Compound  System  Method  Remark  Result
amorphous HfO2 with 6.7 OH/nm²  reaction InMe3 → InMe2* + Me* (InMe3 = trimethylindium), A = 1.19 nm² per cell  r2SCAN+rVV10  one patch of a glass that a learned potential made; the saddle may be that of another motion  net Bader charge of the reacting Hf atom at the TS 2.67 e; net Bader charge of the reacting O atom at the TS -1.31 e; net Bader charge of the reacting In atom at the TS 1.41 e; net Bader charge of the reacting C atom at the TS -0.51 e
pristine NiSi(010) in the Pnma setting with b as the smallest lattice parameter  surface Si atom (bonded to 4 Ni and Si, and to C of the adsorbate; 0.1 Å below the adsorbate-free surface's top heavy atom) beside intact adsorbed W(CO)6, adsorption density 0.89 nm⁻²  r2SCAN ΔSCF on r2SCAN+rVV10 geometries  its lab check passed, but had no case like this; the thin slab distorts; the surface is metastable, as it has a lower form; a bond of the surface opens  Si 2p3/2 binding energy (referenced to the Fermi level, calibrated to one measured line) 99.38 eV; silicon 2p3/2 core-electron binding energy shift (ΔCEBE) from the same level in the substrate -0.19 eV; initial-state component of the Si 2p3/2 binding energy shift with respect to the substrate line -0.35 eV; Si 2p3/2 final-state shift vs. the substrate line 0.16 eV
gaseous LaH(OMe)2⁻  doublet, anion of: hydridodimethoxolanthanum  ωB97X-D3(BJ)  -  lanthanum–hydrogen distance (centre to ligand) 2.241 Å; lanthanum–oxygen distance (centre to ligand) 2.206 Å; θ_H-La-O 107 deg; O–La–O valence angle 109 deg
hydroxylated α-Al2O3(0001) (15.3 bridging OH/nm²)  band of the bend of OH bonded to two Al (mixed with the bend of OH bonded to two Al and Mo; the 2nd highest in wavenumber of 4 such; 5 modes per cell) at the reacting site after the step O-H* + O-MoF5* → (O)2MoF4* + HF (earlier: MoF6 binds at O-H and loses F as HF), in-plane cell area of 1.4 nm²  r2SCAN+rVV10  the product may have lower forms  fraction of the band's vibrational character from the assigned motion 78 %
interstitial-type H defect near the boundary of non-crystalline Al2O3 on non-crystalline InGaZn4O7  within amorphous InGaZn4O7, 2.2 Å off interface 1, attached to 1 O in charge state q = +1, to 2 Ga in charge state q = -1  HSE  one site in one model; one charge is only metastable; this method missed its lab check  Fermi level above the amorphous InGaZn4O7 VBM at which charge states +1 and 0 have equal formation energy 5.55 eV; (+1/0) charge transition level below the CBM of amorphous InGaZn4O7 -3.08 eV; Fermi level above the amorphous Al2O3 VBM at which charge states +1 and 0 have equal formation energy 5.34 eV; (+1/0) charge transition level below the CBM of amorphous Al2O3 0.10 eV; Fermi level above the amorphous InGaZn4O7 VBM at which charge states +1 and -1 have equal formation energy 3.57 eV; (+1/-1) charge transition level below the CBM of amorphous InGaZn4O7 -1.10 eV
removal of one hydrogen atom from an isolated WH2 molecule to leave WH  -  B2GP-PLYP-D3(BJ)//ωB97X-D3(BJ)  not checked against measurements  BDE(0 K) 2.83 eV
the reaction H2* → 2 H* on Si/Ti-terminated Ti5Si3(0001)  -  harmonic transition-state theory on r2SCAN+rVV10//rev-vdW-DF2  the same calculation in rev-vdW-DF2 missed its lab check on barriers; run without spin, with rev-vdW-DF2's change with spin added; the program warned about an electronic state; the saddle is mainly another motion than the bond's breaking  log₁₀ of the forward rate constant kf (s⁻¹) at 200 °C 11.6; log₁₀ of the forward rate constant kf (s⁻¹) at 300 °C 11.8; log₁₀ of the forward rate constant kf (s⁻¹) at 400 °C 11.9; log₁₀(k_−1/s⁻¹), reverse step, per site with θ = 1 for each reacting adsorbate, T = 300 °C -9.2; reactive sticking coefficient at 300 °C (log10) -0.1
oxygen vacancy with incorporated hydrogen near the interface between amorphous SiO2 and the amorphous InGaZnO4 beneath it  2.2 Å deep in a-InGaZnO4, measured from interface 2  HISS  one site in one model; the defect moves or rebonds away from this site; an unsure charge correction; a lower structure may be missing; the passivant doesn't stay bonded at the defect; includes a wider rearrangement of the stack; not checked against measurements  E_reaction (passivation, H2 reservoir) at EF = E_midgap of amorphous InGaZnO4, negative for exothermic -2.31 eV